Q: What does rev-vdW-DF2 give for CH3CH2OH adsorbed on Ru(0001) precovered with 5.9 CH3 per nm² (1.02 nm² cell) (remark: this method missed its lab check on clean surfaces; it binds differently on the clean surface)?
A: The adsorption energy penalty vs. the clean surface (positive = weaker binding) is 0.36 eV.

Q: What does r²SCAN+rVV10//rev-vdW-DF2 give for Ir(EtCp)(chd) adsorbed on Ir(111) precovered with 5.6 NH per nm² (1.61 nm² cell, chd: 1,3-cyclohexadiene) (remark: the same calculation in rev-vdW-DF2 missed its lab check on clean surfaces; the layer rearranges into a lower form than its reference; the search may have missed a lower arrangement of the layer; it binds differently on the clean surface)?
A: The adsorption energy penalty vs. the clean surface (positive = weaker binding) is 0.67 eV.

Task: estimate the rev-vdW-DF2 result for RhCl3 adsorbed on Cl-precovered Rh(111) with 6.0 Cl atoms per nm² (slab area 1.01 × 10⁻¹⁴ cm² per cell) (remark: this method missed its lab check on clean surfaces; an adsorbed state may be short-lived; it may split as it lands).
Answer: adsorption energy penalty vs. the clean surface (positive = weaker binding) 2.02 eV